Simulation summary

| formula | space group | theory | lifetime of electrons at 2 eV by G0W0 [fs] | inelastic mean free path of electrons at 2 eV by G0W0 [nm] | inelastic mean free path of electrons at 5 eV by G0W0 [nm] | lifetime of holes at 2 eV by G0W0 [fs] | inelastic mean free path of holes at 2 eV by G0W0 [nm] |
|---|---|---|---|---|---|---|---|
| ScHf2Sn | Cmcm | G0W0 from r2SCAN | 4.9 | 0.9 | 0.3 | 4.0 | 1.0 |
| ScTl | P4/mmm | G0W0 from r2SCAN | 3.9 | 1.2 | 0.6 | 4.3 | 2.6 |
| Ti3Ru | Fm-3m | G0W0 from r2SCAN | 5.5 | 1.5 | 0.6 | 6.0 | 1.2 |
| TlTi3Te6 | P-3m1 | G0W0 from r2SCAN | 2.81 | 0.8 | 0.9 | 6.6 | 2.1 |
| LiSn | Fd-3m | G0W0 from r2SCAN | 5.2 | 4.0 | 1.8 | 7.2 | 5.5 |
| MgAu2 | Cmcm | G0W0 from r2SCAN | 16.3 | 20.3 | 3.7 | 14.7 | 11.6 |
| TiV3N4 | Pm-3m | G0W0 from r2SCAN | 2.4 | 0.6 | 0.253 | 1.3 | 0.8 |
| PtTe2 | P-3m1 | G0W0 from r2SCAN | 5.3 | 3.7 | 2.41 | 10.8 | 7.0 |
| Y2S | P4/nmm | G0W0 from r2SCAN | 3.9 | 1.6 | 0.3 | 1.3 | 0.6 |
| platinum sesquisulfide | R-3m | G0W0 from r2SCAN | 9.3 | 2.2 | 1.0 | 10.5 | 3.4 |
| rock-salt YS | Fm-3m | G0W0 from r2SCAN | 5.45 | 4.5 | 1.1 | 2.8 | 1.7 |
| tetragonal tungsten silicide | - | G0W0 from r2SCAN | 26.1 | 17.1 | 4.2 | 23.8 | 12.25 |